First-principles data

- hydroxylated monoclinic HfO2(-111) surface (2.3 terminal OH/nm², 2.3 bridging OH/nm²), O atom (in C8H20N2OTa; bonded to H and Ta, and to Hf of the surface) of the adsorbed product of the step O-Ta(NtBu)(NEt2)2* + H2O → O-Ta(NtBu)(NEt2)(OH)* + HNEt2 (earlier: Ta(NtBu)(NEt2)3 binds at O-H and loses NEt2 as HNEt2), coverage 0.76 per nm²: r2SCAN ΔSCF on r2SCAN+rVV10 geometries (remark: its lab check passed, but had no case like this; the product may have lower forms) binding energy E_b of the oxygen 1s level with respect to the vacuum level of the surface without adsorbates (calibrated to one measured line) 537.18 eV, O 1s CLS relative to the substrate component 1.98 eV, O 1s core-level shift excluding final-state screening, relative to the same line of the substrate 1.01 eV, final-state relaxation term in BE(O 1s) − BE(substrate O 1s) 0.97 eV
- α-cristobalite SiO2(101) with 4.9 single silanols per nm², O atom (in CHMnO2; bonded to C; accepting an H bond from O) of the adsorbed product of the step O-Mn(EtCp)* + HCOOH → O-Mn(O2CH)* + EtCpH (earlier: Mn(EtCp)2 binds at O-H and loses EtCp as EtCpH), coverage 0.61 per nm²: PBEsol ΔSCF on r2SCAN+rVV10 geometries (remark: its lab check passed, but had no case like this; the product may have lower forms) binding energy E_b of the oxygen 1s level with respect to the vacuum level of the surface without adsorbates (calibrated to one measured line) 537.77 eV, O 1s CLS relative to the substrate component -0.17 eV
- hydroxylated α-Al2O3(0001), with 15.3 bridging OH per nm², O atom (in a molecule with no bond to the surface; bonded to C and Hf; one of 4 alike) of intact adsorbed Hf(OtBu)4, coverage 0.73 per nm²: PBEsol ΔSCF on r2SCAN+rVV10 geometries (remark: its lab check passed, but had no case like this) binding energy E_b of the oxygen 1s level with respect to the vacuum level of the surface without adsorbates (calibrated to one measured line) 535.73 eV, O 1s CLS relative to the substrate component 1.39 eV